Computed values

- transition state in the aqueous cleavage of the Ge-H bond of GeH(GeH3)2-H (a cluster model of germanium) by HF with H3O⁺, 3 further explicit waters, etchant at 1 mol/L, its parts already together, direct path with no adduct; at this point: Ge-F forms, Ge-H breaks and 3 H transfers: B3LYP-D4/C-PCM Ge–H(leaving group) distance 1.789 Å, imaginary frequency (absolute value) 734 cm^-1, incipient Ge–F bond length 2.263 Å, ∠(forming bond, bond to LG) 173 deg
- polar orthorhombic (Pca21) Hf0.5Zr0.5O2 with Y on 6.25% of the cation sites and compensating vacancies on 1.56% of the O sites, (001) film at 0% biaxial strain, one quasi-random Hf15Zr15Y2O63 cell, uniform polarization reversal with oxygen crossing the cation planes, through Pbcm: r²SCAN+rVV10 (remark: this method missed its lab check; real films switch at far lower fields) intrinsic coercive field from the maximum slope of the switching path, forward 17.3 MV/cm, intrinsic coercive field from max. dE/dP along the path, backward switching 16.4 MV/cm
- the gas-phase reaction HfCl4 + cyclo[OSiH2OSiH2OSiH2] → Hf(OSiH2OSiH2OSiH2Cl)Cl3, second reactant: a molecular model of a siloxane ring of three Si; surface modeled: silica: transition-state theory with Eckart tunneling on ωB97M-V//ωB97X-D3(BJ) (remark: not checked against measurements) log10 of the bimolecular rate constant in cm³/(molecule·s) at 100 °C (high-pressure limit) -20.5, log10 of the bimolecular rate constant in cm³/(molecule·s) at 200 °C (high-pressure limit) -19.2, log10 of the bimolecular rate constant in cm³/(molecule·s) at 300 °C (high-pressure limit) -18.3, log10 of the bimolecular rate constant in cm³/(molecule·s) at 400 °C (high-pressure limit) -17.6
- substitutional rhenium on the zirconium sublattice of an unsupported β-ZrNCl monolayer: rev-vdW-DF2 (remark: depends on the cell's size; a carrier spreads over the cell; such values missed their lab check) (1+/0) level relative to the valence band maximum 1.52 eV, (1+/0) level's depth below the conduction band minimum 0.39 eV, charge-state transition energy E(+1/0) on the absolute vacuum scale -5.36 eV, (0/1-) level relative to the valence band maximum 2.06 eV, (0/1-) level's depth below the conduction band minimum -0.15 eV, charge-state transition energy E(0/-1) on the absolute vacuum scale -4.82 eV
- Al(OH)(g) dissociating to Al(g) and OH(g): PBE0-D3(BJ)//ωB97X-D3(BJ) (remark: not checked against measurements) 0 K bond dissociation energy 5.40 eV
- clean α-Al$_{2}$O$_{3}$(0001) surface, surface Al atom (bonded to 3 O, and to C of the adsorbate; 0.4 Å above the adsorbate-free surface's top heavy atom; one of 3 alike) beside intact adsorbed AlMe3, adsorbed at an areal density of 0.73/nm²: PBEsol ΔSCF on r²SCAN+rVV10 geometries (remark: its lab check passed, but had no case like this; at best metastable, as a reacted form is lower) aluminum 2p3/2 core-electron binding energy shift (ΔCEBE) from the same level in the substrate 0.29 eV
- lone Ir adatom on 3% biaxially compressed Cu(100): transition-state theory on r²SCAN+rVV10 (remark: not checked against measurements; the prefactor is assumed, and may be tenfold off) k$_{ex}$ per path, adatom ↔ surface atom (T = 25 °C) 0.015 s⁻¹, k$_{ex}$ per path, adatom ↔ surface atom (T = 100 °C) 11 s⁻¹, k$_{ex}$ per path, adatom ↔ surface atom (T = 250 °C) 21000 s⁻¹, k$_{ex}$ per path, adatom ↔ surface atom (T = 400 °C) 1.4e+06 s⁻¹
- adsorption structure of AlCl3 on unterminated cubic TaN(100), distorted, coverage 0.65 per nm², intact: rev-vdW-DF2 (remark: the same calculation in r2SCAN+rVV10 missed its lab check; the thin slab distorts; counts from the monomer, though the vapour can be largely dimers; the surface is metastable, as it has a lower form) adsorbate binding energy E$_{b}$ (more negative = stronger binding) -2.98 eV
- aluminum nitride (AlN), $\mathrm{Mo_{i}}$ center, zero net charge: DFT (PBEsol) (remark: from a small supercell, whose images affect the defect strongly) radial distance R of the 3 nearest N atoms from Mo 2.19 Å, Mo–N bond-stretching force constant (3 nearest N neighbours) 12.5 eV/Å², radial distance R of the 3 nearest Al atoms from Mo 2.26 Å, Mo–Al bond-stretching force constant (3 nearest Al neighbours) 15.1 eV/Å², distance from Mo to each of its 4th through 6th closest N neighbors 2.31 Å, radial spring constant between molybdenum and the 4th to 6th closest nitrogen atoms 5.6 eV/Å²
- HfO$_{2}$($\bar{1}$11) (monoclinic, clean surface), surface Hf atom (bonded to 6 O, and to O and C of the adsorbate; 0.9 Å below the adsorbate-free surface's top heavy atom) beside intact adsorbed CO2, adsorbed at an areal density of 0.76/nm²: r²SCAN ΔSCF on r²SCAN+rVV10 geometries (remark: its lab check passed, but had no case like this; less sure for a transition metal in a compound) hafnium 4f7/2 core-electron binding energy shift (ΔCEBE) from the same level in the substrate 0.30 eV, initial-state Hf 4f7/2 chemical shift referenced to the substrate signal 0.19 eV, final-state contribution to the Hf 4f7/2 core-level shift relative to the substrate peak 0.11 eV
- SrTiO$_{3}$–CaZrO$_{3}$ perovskite superlattice with (001) orientation, alternating 1 and 1 cation planes, zero stress: DFT-LDA (remark: not checked against measurements) E$_{form}$ from 0.5 perovskite-type SrTiO$_{3}$ and 0.5 perovskite-type CaZrO$_{3}$ 150.3 meV per formula unit
- the gas-phase reaction Al(C2H5)2(acac) → Al(CH3C(O)CHC(CH2)O)(C2H5) + C2H6, acac: acetylacetonate: ωB97M-V//PBE0-D3(BJ) (remark: this method missed its lab check on main-group barriers) ΔH‡_298 (single step) 223.3 kJ/mol